Calculated properties

Formula  System  Theory  Remark  Thermodynamic charge-state transition energy (+4/+3) measured from the valence band top of amorphous InGaZnO$_4$ [eV]
carbon substituting for oxygen together with added fluorine near the amorphous SiO$_2$/amorphous InGaZnO$_4$ interface  1.7 Å into the amorphous InGaZnO4 from interface 1  r²SCAN  one site in one model; a metastable level in HSE06; the glass itself may hold the carrier; the passivant doesn't stay bonded at the defect; includes a wider rearrangement of the stack; an unsure charge correction; the same calculation in HSE06 missed its lab check  0.42